{"formula": "Ru2GeP", "sg": "P21/c", "xc": "r²SCAN", "small-sphere absorption in water over the 400–700 nm range [μm²/μm³]": 8.5, "small-sphere absorption in water over the 700–1350 nm range [μm²/μm³]": 4.1}